DFT results

tetragonal NiCuAl2 (P4/mmm) / DFT (PBEsol) / density of states within about 0.2 eV of the Fermi level 0.235 states/eV per atom / mean Fermi velocity 8.980 10⁵ m/s
trigonal SnGeTe3 (P-31m) / DFT-LDA / density of states within about 0.4 eV of the Fermi level 0.349 states/eV per atom
monoclinic InGa3Se3S (Pm), ultrathin sheet, 2-layer-thick film / PBEsol+D3 / calculated smallest direct gap 1.514 eV
tetragonal HfTiNbMn3 (I4/mmm) / rVV10 / magnetic moment 0.21 μB per atom
V2AlC MAX phase (P63/mmc), O substituting for C, 1 in 8 / DFT-LDA (remark: doubtful: it includes the strain energy of another functional's geometry) / substitution energy -2.72 eV
tetragonal V2Pt9Au (P4/mmm), Co replacing Pt (site 4 of 4), on 1 of 18 sublattice sites / r2SCAN+rVV10 (remark: doubtful: it includes the strain energy of another functional's geometry) / substitution energy 0.37 eV
(110) orthorhombic ordered Hf0.25Ti0.75Si surface (Pmc2_1), film thickness 8.3 Å / r2SCAN meta-GGA / mean distance to the nearest neighbour 2.468 Å / distance between the film's outermost nuclei 7.386 Å / shortest distance between two atoms 2.360 Å
rhombohedral NaCa3RuO6 (R-3c), Mn replacing Ru, on 1 of 4 sublattice sites / DFT (PBEsol) (remark: not the ground state) / substitution energy -1.90 eV